First-principles data

decomposition of adsorbed CH₃N(CH₃)NH to adsorbed N(CH₃)₂ and adsorbed NH on Hf/N-terminated HfN(100) | rev-vdW-DF2 | length of the breaking N-N bond at the TS 1.93 Å | rigid-slab imaginary frequency at the first-order saddle point, given as a positive number 584 cm-1 | transition-state net Bader charge of the adsorbate -0.96 e | ZPE(TS) − ZPE(reactant state) -0.11 eV
dissociation of adsorbed N₂O into adsorbed NO and N on C₂H₅-precovered Ru(0001) (4.9 C₂H₅ per nm²), 1.02 nm² cell | rev-vdW-DF2 (remark: the layer has a lower arrangement that the search missed; the layer rearranges into a higher form than its reference, and a lower one may exist; the search may have missed a lower arrangement of the layer) | length of the breaking N-N bond at the TS 1.70 Å | rigid-slab imaginary frequency at the first-order saddle point, given as a positive number 277 cm-1 | transition-state net Bader charge of the adsorbate -1.29 e | ZPE(TS) − ZPE(reactant state) -0.02 eV
the reaction N2* → 2 N* on Al/Cu-terminated η2-CuAl(001) (axes b < c < a) | rev-vdW-DF2 | length of the breaking N-N bond at the TS 1.97 Å | rigid-slab imaginary frequency at the first-order saddle point, given as a positive number 393 cm-1 | transition-state net Bader charge of the adsorbate -2.93 e | ZPE(TS) − ZPE(reactant state) -0.05 eV
the reaction N2H4* → 2 NH2* on Mo(321) precovered with 12.6 NH per nm², 1.11 nm² cell | rev-vdW-DF2 (remark: the barrier may be too high, as the path starts above the reactants' lowest state) | length of the breaking N-N bond at the TS 1.76 Å | rigid-slab imaginary frequency at the first-order saddle point, given as a positive number 545 cm-1 | transition-state net Bader charge of the adsorbate -0.18 e | ZPE(TS) − ZPE(reactant state) -0.05 eV